Calculated properties

- NbC (space group Fm-3m), dissolved Cr, rich limits set by the pure elements or spontaneous vacancies, ignoring other compounds: DFT (r2SCAN) (remark: this method missed its lab check; this route is in doubt) Nb-rich equilibrium activation enthalpy of diffusion via V_Nb, with its most stable site as the zero of energy 7.69 eV, Q (V_Nb mechanism, equilibrium, C-rich, from the most stable site) 7.62 eV